First-principles data

1. scandium palladium antimonide (ScPd6Sb) [P4/mmm, no. 123], neutral scandium vacancy (VSc), 32-site supercell, all Δμ = 0 relative to the elemental phases: r2SCAN defect formation energy 4.32 eV
2. OsO2Cl2 [I4/mmm, no. 139]: LDA density of states within about 0.2 eV of the Fermi level 0.890 states/eV per atom, largest spin moment on one atom 0.001 μB
3. gallium manganese tungsten oxide (Ga2MnWO8) [Cmmm, no. 65], neutral interstitial hydrogen atom (H_i), 24-site supercell, all Δμ = 0 relative to the elemental phases: r2SCAN+rVV10 (remark: doubtful: it includes the strain energy of another functional's geometry) defect formation energy -0.77 eV
4. Fe2Co2PtNi3 intermetallic [Pmm2, no. 25], neutral antisite nickel on the cobalt sublattice (NiCo) (next to 2 Co, 4 Fe, 4 Ni and 2 Pt), supercell of 32 atoms: r2SCAN mean outward shift of the defect site's first shell of neighbours -0.003 Å, largest shift of a host atom 0.028 Å